r2SCAN+rVV10 gives beta-NaFeO2-type ZnGeN2 a theoretical band gap of 2.3 eV. Experimentally, it has a band gap of 3.2 eV.
r2SCAN+D4 gives Ba2 O7 Si2 Zn1 [C2/c] a theoretical band gap of 4.8 eV.